Calculated properties

monoclinic Hg₃PbTe₄ (No. 8)
functional: MACE-MPA-0 (machine-learned potential)
formation energy: -0.19 eV atom⁻¹

cubic HgFeAl₄Se₈ (No. 216)
functional: PET-OMat-S (machine-learned potential)
formation energy: -0.61 eV atom⁻¹